Relaxed structures from a DFT study of As on N's site at the threading screw (c-type) dislocation in AlN (P63mc)

They can include metastable forms and reference structures, such as a clean host or a free molecule. Learned potentials proposed many of the starting structures, and made any amorphous part.

The defect in the dipole's cell (Al336AsN335), relaxed in r2SCAN:
672
Lattice="17.0646 -18.8737 2.4891 20.2065 18.8737 -2.4891 0 0 9.9566" pbc="T T T"
N 26.64 11.683 -1.418
N 17.38 11.671 -1.332
N 15.846 14.322 -1.32
N 20.46 11.692 -1.207
N 23.551 11.694 -1.236
N 18.91 14.403 -1.104
N 22.006 14.402 -1.052
Al 14.237 9.887 -1.023
Al 26.665 9.882 -0.872
Al 15.806 7.224 -0.823
Al 17.356 9.883 -0.765
Al 15.8 12.535 -0.826
N 20.448 17.105 -0.8
Al 25.114 7.192 -0.744
Al 20.454 9.889 -0.653
Al 23.559 9.889 -0.69
Al 25.116 12.578 -0.676
Al 17.352 4.509 -0.553
Al 18.904 7.193 -0.645
Al 22.009 7.193 -0.619
Al 18.9 12.583 -0.625
Al 22.007 12.584 -0.575
Al 20.457 4.502 -0.462
Al 23.574 4.497 -0.516
Al 17.339 15.269 -0.52
Al 20.451 15.275 -0.393
Al 18.908 1.819 -0.226
Al 22.023 1.815 -0.216
N 4.921 4.488 -0.108
N 31.177 1.85 -0.012
Al 23.535 -0.871 0.122
Al 1.797 0.879 0.085
Al 4.898 0.877 0.088
Al 35.95 0.875 0.132
N 7.986 4.608 0.094
Al 14.114 -0.907 0.203
Al 7.945 0.918 0.248
N 9.338 2.068 0.172
N 32.822 4.509 0.21
Al 26.574 -0.922 0.306
Al 32.751 0.913 0.256
N 9.606 7.204 0.399
Al 15.759 -3.554 0.501
Al 25.086 -3.589 0.532
Al 6.462 3.582 0.479
N 11.166 9.892 0.543
N 11.064 -4.498 0.601
N 11.163 4.503 0.587
N 29.79 -4.503 0.671
Al 29.697 -1.501 0.738
Al 11.069 1.494 0.673
N 29.705 4.499 0.683
Al 12.662 -3.521 0.826
Al 7.988 6.343 0.805
N 12.715 7.204 0.759
Al 26.607 -6.343 0.895
Al 31.302 3.52 0.898
Al 9.454 3.766 0.881
N 28.183 7.192 0.881
N 14.264 9.9 0.878
Al 28.077 -3.769 0.954
N 12.875 1.964 1.041
N 26.628 9.878 1.026
N 7.975 -4.486 1.055
N 31.506 -1.963 1.104
N 26.619 4.488 1.127
N 14.284 4.556 1.098
N 15.821 7.212 1.077
N 17.364 9.901 1.133
N 15.807 12.6 1.069
Al 11.126 -6.282 1.18
N 9.56 -1.739 1.222
Al 11.124 6.302 1.165
N 25.081 7.19 1.152
N 20.451 9.897 1.246
N 23.54 9.897 1.21
N 25.089 12.596 1.226
Al 9.56 -8.988 1.32
Al 29.744 -6.298 1.27
N 4.899 -4.477 1.345
N 28.196 1.736 1.287
N 17.349 4.478 1.346
Al 29.773 6.279 1.281
N 18.904 7.186 1.254
N 21.995 7.187 1.282
Al 12.679 8.997 1.317
N 18.906 12.607 1.273
N 21.997 12.602 1.324
N 20.445 4.478 1.439
N 23.543 4.48 1.386
N 17.348 15.31 1.371
Al 9.562 -3.619 1.511
N 6.428 -1.778 1.526
Al 28.215 8.981 1.467
Al 14.224 11.689 1.474
N 20.447 15.301 1.505
Al 8.012 -6.3 1.552
Al 31.333 -3.68 1.632
N 34.401 -1.749 1.629
N 15.77 1.754 1.584
N 25.069 1.78 1.575
Al 28.204 3.616 1.583
Al 12.707 3.683 1.559
Al 14.241 6.346 1.576
Al 26.659 6.298 1.64
Al 15.791 9.008 1.621
N 3.348 -1.772 1.666
N 18.883 1.776 1.675
N 21.989 1.777 1.685
Al 25.102 8.984 1.719
Al 17.34 11.69 1.746
Al 26.649 11.652 1.665
Al 15.763 14.388 1.733
Al 17.337 6.3 1.815
Al 18.895 8.991 1.8
Al 22 8.991 1.835
Al 23.553 11.684 1.842
Al 6.466 -3.612 1.915
Al 15.775 3.612 1.917
Al 20.446 6.296 1.915
Al 23.553 6.297 1.864
Al 20.446 11.687 1.87
N 17.303 -0.92 1.997
N 20.43 -0.913 1.989
N 23.538 -0.92 2.026
N 1.793 0.92 1.986
N 4.901 0.925 1.994
N 35.939 0.927 2.027
Al 25.108 3.613 1.968
Al 18.881 14.383 1.972
Al 21.998 14.377 2.025
Al 3.356 -3.602 2.074
N 14.091 -0.967 2.123
N 7.952 0.932 2.113
Al 18.886 3.607 2.079
Al 21.997 3.607 2.095
Al 32.767 -0.95 2.246
Al 7.884 -0.894 2.222
N 26.58 -0.935 2.17
Al 10.672 -0.722 2.201
Al 14.136 0.954 2.193
N 32.727 0.969 2.175
N 18.864 -14.392 2.327
N 18.875 -3.598 2.267
N 21.998 -3.595 2.286
Al 4.892 -0.916 2.334
Al 29.304 0.714 2.267
Al 17.318 0.92 2.341
Al 26.52 0.892 2.278
Al 20.433 17.065 2.271
N 15.731 -14.394 2.421
N 20.467 -6.264 2.441
N 15.745 -3.6 2.395
N 25.106 -3.615 2.437
Al 1.796 -0.913 2.373
Al 35.951 -0.913 2.371
Al 20.434 0.92 2.375
Al 23.53 0.919 2.368
N 10.98 0.993 2.432
N 6.483 3.608 2.384
N 17.306 -11.738 2.508
N 20.43 -11.727 2.479
N 18.874 -8.99 2.503
N 22.021 -8.962 2.543
N 17.286 -6.268 2.49
N 23.556 -6.296 2.54
N 29.608 -1.002 2.5
N 23.529 -11.653 2.602
N 15.725 -8.984 2.619
N 14.192 -11.679 2.689
N 25.117 -8.995 2.736
N 14.2 -6.332 2.693
N 12.633 -3.676 2.731
Al 15.739 -1.752 2.734
Al 18.872 -1.766 2.672
Al 21.985 -1.766 2.691
Al 3.35 1.774 2.672
N 9.561 3.69 2.74
N 8.038 6.318 2.704
N 26.654 -6.323 2.794
N 28.181 -3.695 2.812
Al 25.067 -1.779 2.82
Al 6.44 1.773 2.772
Al 34.374 1.755 2.777
N 31.273 3.675 2.802
Al 17.31 -15.306 2.872
Al 20.42 -15.306 2.853
N 12.625 -8.99 2.886
Al 20.439 -4.452 2.926
N 9.619 8.982 2.88
Al 14.196 -15.309 3.038
Al 18.874 -12.618 3.043
N 11.066 -11.679 2.993
Al 17.287 -9.928 3.045
Al 20.47 -9.915 3.01
Al 18.882 -7.135 2.98
Al 17.322 -4.454 2.978
Al 23.538 -4.477 3.006
Al 9.498 1.845 3.043
Al 4.915 4.467 2.964
Al 15.755 -12.618 3.137
Al 21.984 -12.608 3.083
Al 21.99 -7.17 3.111
N 11.078 -6.3 3.08
Al 28.124 -1.85 3.108
N 11.168 6.277 3.066
Al 23.533 -9.875 3.226
N 9.523 -8.987 3.217
Al 15.781 -7.198 3.205
N 29.783 -6.278 3.17
Al 14.239 -4.531 3.178
Al 7.984 4.515 3.225
Al 32.879 4.527 3.247
N 29.726 6.299 3.182
N 12.718 8.974 3.216
Al 14.212 -9.892 3.326
Al 25.077 -7.196 3.282
Al 26.605 -4.518 3.297
Al 12.725 -1.955 3.32
Al 12.66 -12.588 3.375
N 9.42 -3.727 3.38
Al 31.36 1.952 3.383
N 28.184 8.991 3.366
N 14.267 11.677 3.371
Al 26.646 -9.879 3.473
Al 12.673 -7.199 3.477
N 7.952 -6.33 3.451
N 31.297 -3.525 3.529
N 12.676 3.526 3.456
N 28.065 3.725 3.452
N 14.256 6.276 3.469
N 26.604 6.333 3.541
Al 9.575 7.192 3.47
N 15.813 8.98 3.518
Al 11.109 -9.897 3.621
Al 28.191 -7.187 3.585
N 25.077 8.997 3.619
Al 11.133 9.891 3.622
N 17.368 11.682 3.641
N 26.632 11.671 3.566
N 15.833 14.386 3.616
Al 11.099 -4.511 3.667
Al 11.079 4.497 3.684
Al 29.74 4.509 3.748
N 17.352 6.274 3.712
N 18.908 8.979 3.698
N 21.997 8.987 3.736
N 23.547 11.7 3.742
Al 9.562 -7.207 3.837
Al 29.702 -4.495 3.768
N 6.425 -3.579 3.824
N 10.961 -1.376 3.8
N 15.791 3.57 3.807
N 20.447 6.278 3.814
N 23.534 6.282 3.766
Al 12.669 7.193 3.848
N 20.456 11.693 3.771
N 29.598 1.368 3.864
N 25.072 3.582 3.878
N 18.909 14.397 3.875
N 22.008 14.404 3.926
N 3.336 -3.575 3.973
N 18.889 3.581 3.976
N 21.984 3.58 3.993
Al 28.211 7.205 3.95
Al 14.232 9.887 3.957
N 7.903 -0.875 4.069
N 14.129 0.874 4.107
N 26.542 0.871 4.126
Al 26.657 9.878 4.109
Al 15.792 12.575 4.129
Al 7.964 -4.596 4.171
Al 9.286 -2.06 4.205
N 4.878 -0.884 4.233
N 32.753 -0.871 4.161
N 17.313 0.889 4.233
Al 14.202 4.492 4.151
Al 26.608 4.595 4.243
Al 15.781 7.195 4.154
Al 25.089 7.221 4.236
Al 17.343 9.884 4.208
N 20.465 17.103 4.172
Al 31.087 -1.767 4.325
N 1.786 -0.885 4.271
N 35.94 -0.882 4.263
N 20.431 0.893 4.273
N 23.521 0.887 4.266
Al 12.463 1.771 4.264
Al 27.924 2.055 4.269
Al 18.888 7.191 4.33
Al 20.447 9.889 4.324
Al 23.55 9.899 4.289
Al 25.115 12.582 4.303
Al 4.898 -4.504 4.423
Al 17.318 4.5 4.421
Al 21.995 7.198 4.36
Al 18.897 12.58 4.352
Al 22.005 12.586 4.403
Al 20.436 4.503 4.515
Al 23.541 4.507 4.465
Al 17.345 15.263 4.457
N 15.805 -1.805 4.628
N 18.899 -1.789 4.57
N 22.019 -1.792 4.591
Al 34.341 -1.804 4.648
N 3.378 1.796 4.572
Al 15.712 1.812 4.602
Al 20.456 15.273 4.582
Al 3.341 -1.811 4.75
Al 6.43 -1.813 4.663
N 25.156 -1.805 4.722
N 6.527 1.788 4.673
Al 18.867 1.817 4.744
Al 25.069 1.815 4.711
N 34.431 1.804 4.671
N 17.307 -15.268 4.772
N 20.425 -15.269 4.754
N 20.453 -4.469 4.822
Al 21.982 1.817 4.768
N 14.177 -15.27 4.932
N 18.876 -12.583 4.945
N 17.276 -9.932 4.923
N 20.492 -9.917 4.891
N 18.889 -7.129 4.858
N 17.332 -4.479 4.873
N 23.575 -4.496 4.91
N 9.709 1.846 4.901
N 4.96 4.45 4.864
N 15.741 -12.596 5.032
N 22.004 -12.59 4.979
N 21.997 -7.187 5.015
N 28.339 -1.856 4.967
N 23.563 -9.883 5.121
N 15.797 -7.228 5.108
N 14.268 -4.61 5.074
Al 17.35 -0.867 5.068
Al 20.454 -0.868 5.065
Al 23.573 -0.869 5.11
Al 1.816 0.876 5.063
Al 4.936 0.872 5.076
Al 35.985 0.876 5.097
N 8.07 4.5 5.116
N 32.895 4.605 5.145
Al 17.304 -17.099 5.175
N 14.196 -9.884 5.221
Al 18.884 -8.984 5.185
N 25.117 -7.2 5.179
N 26.693 -4.515 5.188
N 12.914 -2.069 5.153
Al 14.302 -0.911 5.227
Al 26.765 -0.919 5.235
Al 8.138 0.907 5.176
N 31.545 2.067 5.217
N 12.636 -12.545 5.266
Al 18.894 -3.555 5.343
Al 32.935 0.909 5.282
Al 18.871 -14.404 5.413
N 12.648 -7.203 5.379
Al 22.009 -3.559 5.36
N 9.627 7.191 5.369
Al 15.757 -14.415 5.497
Al 20.442 -11.69 5.547
N 11.078 -9.89 5.519
N 28.241 -7.201 5.483
Al 20.431 -6.258 5.507
Al 15.786 -3.576 5.456
Al 25.11 -3.575 5.528
Al 6.497 3.55 5.474
N 11.179 9.885 5.522
Al 17.314 -11.7 5.574
Al 21.981 -8.991 5.624
Al 17.354 -6.27 5.558
Al 23.544 -6.276 5.626
N 11.088 -4.5 5.565
N 11.186 4.498 5.578
N 29.723 4.504 5.649
Al 23.527 -11.679 5.689
Al 15.799 -9.018 5.703
N 9.535 -7.198 5.737
N 29.811 -4.503 5.661
Al 11.181 -1.498 5.652
Al 29.817 1.492 5.716
N 12.714 7.19 5.745
Al 14.221 -11.682 5.76
Al 25.097 -8.987 5.809
Al 14.269 -6.346 5.788
Al 9.592 3.517 5.803
Al 8.043 6.278 5.779
Al 26.647 -6.291 5.866
Al 12.799 -3.768 5.861
Al 28.212 -3.525 5.877
Al 31.431 3.762 5.933
N 28.179 7.21 5.852
N 14.27 9.882 5.855
Al 12.666 -8.994 5.957
N 9.373 -1.962 6.016
N 14.273 4.489 6.034
N 15.816 7.19 6.049
N 26.635 9.903 6.008
N 15.849 12.542 6.029
Al 11.114 -11.681 6.078
Al 11.127 -6.3 6.144
N 7.964 -4.551 6.075
N 28.01 1.962 6.08
N 26.608 4.557 6.147
N 25.076 7.214 6.137
N 17.373 9.876 6.106
N 12.687 1.743 6.202
Al 11.127 6.28 6.157
Al 29.766 6.299 6.249
N 18.907 7.18 6.231
N 20.456 9.893 6.225
N 23.541 9.907 6.189
N 25.101 12.609 6.202
Al 9.566 -8.991 6.293
Al 29.741 -6.282 6.261
N 4.899 -4.47 6.323
N 31.319 -1.739 6.266
N 17.35 4.482 6.324
N 21.997 7.188 6.261
Al 12.687 8.986 6.296
N 18.918 12.595 6.254
N 22.006 12.604 6.303
N 20.451 4.478 6.416
N 23.546 4.479 6.365
Al 28.216 8.997 6.446
Al 14.242 11.669 6.44
N 17.382 15.295 6.366
Al 9.542 -3.681 6.537
N 15.82 1.788 6.505
Al 12.687 3.621 6.49
Al 14.237 6.302 6.53
N 20.469 15.301 6.481
Al 8.008 -6.34 6.553
Al 31.311 -3.619 6.562
N 34.45 -1.778 6.552
N 6.478 -1.748 6.559
N 18.901 1.782 6.645
N 25.12 1.756 6.606
Al 28.183 3.679 6.61
Al 26.653 6.344 6.642
Al 15.794 8.989 6.594
Al 26.672 11.688 6.643
N 3.365 -1.768 6.651
N 22.01 1.778 6.669
Al 25.105 9.006 6.702
Al 17.364 11.654 6.724
Al 15.846 14.28 6.732
Al 17.341 6.299 6.792
Al 23.557 6.299 6.843
Al 18.903 8.981 6.778
Al 22.006 8.992 6.814
Al 20.458 11.683 6.849
Al 23.564 11.692 6.82
Al 6.473 -3.606 6.894
Al 15.783 3.619 6.894
Al 25.117 3.611 6.948
Al 20.451 6.295 6.893
N 17.344 -0.908 6.973
N 20.461 -0.903 6.966
N 23.59 -0.912 7.003
N 1.819 0.92 6.965
N 4.946 0.926 6.971
N 35.981 0.926 7.003
Al 18.913 14.371 6.953
Al 22.017 14.379 7.004
N 17.323 -17.074 7.073
Al 3.361 -3.599 7.055
N 14.287 -0.917 7.091
N 32.933 0.929 7.148
N 8.159 0.97 7.097
Al 18.894 3.611 7.053
Al 22.005 3.607 7.076
N 18.89 -3.571 7.245
Al 8.112 -0.951 7.168
N 26.79 -0.973 7.154
Al 30.211 -0.72 7.247
Al 11.584 0.717 7.182
Al 14.363 0.906 7.2
Al 26.749 0.949 7.224
N 18.879 -14.392 7.311
N 22.034 -3.569 7.256
Al 4.93 -0.913 7.316
Al 32.995 -0.896 7.257
Al 35.989 -0.915 7.344
Al 17.356 0.93 7.314
Al 20.473 17.064 7.256
N 15.742 -14.414 7.395
N 20.478 -6.196 7.414
N 15.746 -3.573 7.36
N 25.132 -3.611 7.423
N 11.266 -0.996 7.413
Al 1.814 -0.913 7.351
Al 20.455 0.927 7.353
Al 23.572 0.923 7.35
N 6.506 3.603 7.37
N 17.257 -11.768 7.487
N 20.502 -11.767 7.459
As 18.871 -8.986 7.46
N 22.097 -9.003 7.534
N 23.565 -6.293 7.523
N 17.291 -6.197 7.467
N 29.905 0.996 7.478
N 23.575 -11.696 7.589
N 15.667 -9.005 7.616
Al 3.377 1.773 7.647
N 14.196 -11.658 7.666
N 25.158 -8.999 7.706
N 14.215 -6.316 7.687
N 12.686 -3.689 7.721
Al 18.9 -1.746 7.653
Al 22.021 -1.748 7.664
Al 6.511 1.755 7.71
N 9.62 3.673 7.708
N 8.053 6.326 7.669
Al 17.325 -15.308 7.849
Al 20.438 -15.31 7.829
N 26.673 -6.334 7.756
N 28.242 -3.679 7.781
Al 25.142 -1.76 7.755
Al 15.8 -1.748 7.752
Al 34.446 1.772 7.8
N 31.329 3.691 7.791
N 12.593 -8.973 7.858
Al 17.312 -4.4 7.94
Al 20.474 -4.398 7.89
N 9.62 8.981 7.863
Al 14.208 -15.309 7.999
Al 18.881 -12.6 7.998
N 11.072 -11.664 7.982
N 11.079 -6.271 8.046
Al 23.554 -4.469 7.987
Al 12.75 -1.844 8.025
Al 4.928 4.455 7.951
Al 15.731 -12.657 8.102
Al 22.03 -12.664 8.056
Al 21.985 -7.18 8.067
Al 31.389 1.845 8.087
N 11.173 6.297 8.057
N 29.728 6.278 8.149
Al 17.069 -10.057 8.241
Al 20.696 -10.048 8.195
Al 23.61 -9.9 8.198
N 9.517 -8.965 8.195
Al 15.8 -7.196 8.171
Al 25.09 -7.2 8.25
Al 18.892 -6.863 8.161
N 29.79 -6.301 8.161
Al 14.265 -4.512 8.205
Al 26.637 -4.532 8.226
Al 8.013 4.527 8.155
N 12.722 8.984 8.195
Al 14.155 -9.879 8.305
Al 9.527 1.952 8.296
Al 32.906 4.513 8.276
N 28.186 8.98 8.346
N 14.272 11.673 8.341
Al 12.685 -12.541 8.365
Al 12.672 -7.185 8.449
N 7.991 -6.269 8.448
N 31.452 -3.727 8.431
N 9.571 -3.522 8.435
Al 28.154 -1.956 8.362
N 12.83 3.727 8.359
N 14.297 6.331 8.43
Al 26.667 -9.893 8.452
N 28.216 3.523 8.507
N 26.644 6.277 8.536
Al 9.578 7.193 8.455
N 15.826 8.996 8.494
Al 11.094 -9.88 8.605
Al 28.196 -7.196 8.568
Al 11.152 4.51 8.645
N 25.091 8.983 8.599
Al 11.135 9.885 8.602
Al 11.168 -4.493 8.664
Al 29.776 -4.51 8.728
Al 29.811 4.493 8.746
N 17.367 6.282 8.695
N 23.549 6.273 8.741
N 18.918 8.977 8.679
N 22.004 8.983 8.714
Al 9.577 -7.185 8.828
N 6.457 -3.562 8.785
N 29.917 -1.373 8.844
N 11.292 1.373 8.779
N 15.825 3.584 8.804
N 25.105 3.567 8.839
N 20.459 6.276 8.793
Al 12.687 7.206 8.816
Al 28.226 7.189 8.941
N 3.358 -3.572 8.953
N 14.349 0.88 9.049
N 18.913 3.581 8.953
N 22.008 3.579 8.974
Al 8.044 -4.486 9.13
N 8.118 -0.868 9.083
N 32.974 -0.874 9.105
N 26.76 0.867 9.139
Al 31.592 -2.058 9.249
Al 9.782 -1.767 9.241
N 1.818 -0.884 9.249
N 4.935 -0.88 9.209
N 35.998 -0.881 9.243
N 17.372 0.892 9.214
N 23.579 0.886 9.243
Al 12.964 2.061 9.186
Al 26.689 4.489 9.201
Al 14.285 4.598 9.151
N 20.463 0.894 9.251
Al 28.425 1.764 9.303
Al 4.929 -4.491 9.399
N 3.35 1.801 9.546
Al 6.535 -1.804 9.58
N 18.872 -1.786 9.554
N 21.991 -1.791 9.564
N 6.444 1.813 9.605
Al 15.819 1.819 9.645
Al 25.178 1.807 9.628
N 20.441 -15.271 9.73
Al 3.381 -1.808 9.721
N 15.726 -1.785 9.655
N 25.078 -1.818 9.651
Al 34.451 -1.811 9.689
N 34.36 1.798 9.7
N 17.317 -15.269 9.751
N 17.301 -4.459 9.846
N 20.44 -4.462 9.794
N 14.197 -15.268 9.905
N 18.877 -12.585 9.901
N 23.549 -4.499 9.888
N 12.545 -1.847 9.883
N 15.74 -12.594 10.005
N 22.011 -12.602 9.957
N 21.993 -7.184 9.969
N 18.876 -7.105 10.036
Al 20.434 -0.868 10.045
N 17.256 -9.926 10.109
N 20.497 -9.923 10.068
N 23.572 -9.891 10.093
N 15.758 -7.189 10.069
N 26.613 -4.614 10.123
N 14.186 -4.505 10.097
Al 17.313 -0.864 10.059
Al 17.329 -17.099 10.156
N 14.169 -9.88 10.201
N 25.095 -7.23 10.151
N 27.967 -2.074 10.195
N 12.647 -12.556 10.263
N 12.628 -7.193 10.349
Al 18.877 -3.555 10.324
Al 21.993 -3.556 10.343
Al 18.88 -14.407 10.38
Al 15.766 -14.411 10.477
N 11.07 -9.889 10.502
Al 18.878 -8.982 10.5
N 28.229 -7.207 10.471
Al 20.466 -6.235 10.52
Al 17.317 -11.745 10.587
Al 20.44 -11.741 10.556
Al 22.024 -8.965 10.62
Al 23.538 -6.28 10.592
Al 17.294 -6.235 10.568
Al 14.224 -11.68 10.749
Al 23.532 -11.685 10.66
Al 15.733 -8.972 10.7
N 9.535 -7.191 10.725
Al 25.094 -9.002 10.794
Al 14.219 -6.287 10.756
Al 12.652 -8.984 10.945
Al 11.113 -11.686 11.053
N 17.296 -17.073 12.057
